Simulation summary

Calculations on a Fe-for-Cu substitution in orthorhombic CuO2Sr (1 of 8 replaced) with r²SCAN+rVV10 yield an electronic DOS in a window of about ±0.4 eV centered on the Fermi energy of 0.141 states/eV per atom, a spin polarization around the Fermi energy of 18.16 %, a total magnetic moment per cell of 2.935 Bohr magnetons and a maximum spin magnetic moment on a single atom of 2.772 Bohr magnetons.
With HSE06, we obtain for a (111)-oriented surface of nickel antimonide Ni3Sb in Pm-3m, cubic (d_slab = 4.2 Å) (remark: doubtful: the average over energy may be far from the value at the Fermi level itself, and can even change the other way) an electronic DOS in a window of about ±0.2 eV centered on the Fermi energy of 0.226 states/eV per atom.